First-principles data

crystal & symmetry & system & method & remark & result \\
\hline
amorphous Ga-Zn mixed oxide with a molar Ga-to-Zn ratio of 1:2 & - & H atom (of a hydroxyl; nearest O at 0.974 and 2.22 Å; its O has Ga at 1.87 Å (which has 4 O), Zn at 2.08 Å (4 O), Zn at 2.20 Å (4 O)) at interstitial H (charge +1; as a hydroxyl; nearest metals Zn at 2.5 Å, Ga at 2.5 Å, Zn at 2.6 Å, Zn at 2.9 Å and Zn at 3.1 Å) & HSE06 on r2SCAN geometries & such values missed their lab check, which had only other elements; a learned potential made the glass & quadrupolar coupling C_Q(²H) 0.276 MHz; η (EFG) 0.01 \\
amorphous InGaZnO4 with 6.9 OH/nm² & - & reaction O-SnBr3* + H2O → O-SnBr2(OH)* + HBr (co-reactant's ligand exchange; following O-H* + SnBr4 → O-SnBr3* + HBr; the grafted Sn is bonded to three O of the surface), slab model with a 1.16 nm² lateral cell & r2SCAN+rVV10 & one patch of a glass that a learned potential made; other bonds change too & change in zero-point energy from the separated reactants to the separated products -0.06 eV \\
gaseous W(CH3S)Cl5 & - & - & ωB97X-D3(BJ) & - & dipole moment μ 3.36 D \\
unsupported (010) nanosheet comprising 6 cationic layers of orthorhombic Pca21-ZrO2 & - & c-axis polarization, 1 H2O added to each side of the slab, in-plane cell area 27 Å² & r2SCAN on r2SCAN+rVV10 geometries & the same calculation in r2SCAN+rVV10 missed its lab check; the bare film is only metastable & mean H2O uptake energy per molecule, relative to the adsorbate-free film (negative if downhill) -1.797 eV \\
single magnesium adatom at the B-type step edge, with its triangular microfacet, on copper (111) & - & - & RPBE & - & step attachment energy at the ascending step edge, relative to the terrace (negative if bound to the step) -0.503 eV \\
a-HfO2 on a-SiO2 & - & O atom (bonded to 3 Hf at 1.97 to 2.09 Å; 3.8 Å from the defect's centre; 3.2 Å into the amorphous HfO2 from the other interface) at an O vacancy (charge +1; spin moment 1 μB; 5.5 Å into the amorphous HfO2 from the interface) in a stack & HSE06 ΔSCF & atoms' shifts narrowly missed their lab check; one small model of the interface; the mean of any spin-split line & O 1s core-level shift relative to the same atom in the defect-free structure 0.27 eV \\
amorphous SiO2 of ordinary density, built by bond switching & - & one HF molecule, at one cell's lowest site, centred 2.49 Å from the nearest atom of the undisturbed glass, closest contact H to O 1.62 Å, at rest & r2SCAN+rVV10 & the glass is a bond-switching model & harmonic vibrational frequency of the guest's highest mode with the glass atoms frozen 3430 cm^-1; ω_harm of the guest (2nd highest mode, fixed host) 810 cm^-1; 3rd highest harmonic normal-mode frequency of the gas species with the glass network fixed 660 cm^-1; 4th highest harmonic vibrational wavenumber of the guest in the rigid glass 230 cm^-1; 5th highest harmonic vibrational wavenumber of the guest in the rigid glass 90 cm^-1; 6th highest harmonic vibrational wavenumber of the guest in the rigid glass 70 cm^-1 \\
one S atom on free-standing graphene with a single C vacancy whose 3 rim atoms are replaced by N & - & where it lands & r2SCAN+rVV10 & - & out-of-plane distance from the sheet's midplane 1.36 Å; QTAIM charge of S 0.82 e; μ_S (PAW sphere) 0.06 Bohr magnetons; closest S···N contact distance between guest and sheet 1.72 Å; maximal single-atom displacement in the host sheet 0.62 Å; M_tot (spin) 1 Bohr magnetons \\
amorphous In-Ga-Zn oxide (In:Ga:Zn = 2:1:3) & - & O atom (bonded to 2 Ga and 2 Zn; 3.79 Å from the defect) at interstitial H (charge +1; as a hydroxyl; nearest metals Ga at 2.2 Å, Zn at 2.4 Å, Zn at 2.6 Å, Ga at 2.9 Å and In at 2.9 Å) & DFT (r2SCAN) & such values missed their lab check; a learned potential made the glass & C_Q (e²qQ/h) of ¹⁷O -1.66 MHz; η (EFG) 0.46 \\
Ir(111), with a quarter layer of O in fcc hollows (2×2) & - & surface Ir atom (bonded to 9 Ir, and to Cl of the adsorbate; 1.2 Å below the adsorbate-free surface's top heavy atom) beside intact adsorbed SiCl2, coverage 0.98 per nm² & r2SCAN+rVV10 & a bond of the surface opens & minimum bond distance r_min(Ir–Ir) 2.70 Å; longest Ir–Ir bond length 2.77 Å; d(Ir–Cl_ads) 2.46 Å \\
wurtzite aluminium nitride & P6_3mc & Li–Zn defect pair (Li_Al–Zn_Al), charge -1, spin 1, about Cs symmetry, nucleus: Al with 4 N at 1.86 to 1.91 Å, 4.63 Å from the atom with the most spin, mean of 4 alike & DD-PBE0 on HSE06 geometries & the isotropic part lacks core polarization & ²⁷Al Fermi contact coupling A_iso -14.0 MHz; axial part b of the aluminum-27 hyperfine interaction (A∥ = A_iso + 2b) 0.54 MHz \\
gas-phase ligand exchange via proton transfer GaF3 + CH3C(O)OH → Ga(CH3C(O)O)F2 + HF & - & - & ωB97M-V//ωB97X-D3(BJ) & - & enthalpy change of the reaction at 298 K -60.5 kJ/mol; ΔG_rxn (100 °C, 1 bar) -49.2 kJ/mol; ΔG_rxn (200 °C, 1 bar) -46.1 kJ/mol; ΔG_rxn (300 °C, 1 bar) -43.2 kJ/mol; ΔG_rxn (400 °C, 1 bar) -40.3 kJ/mol \\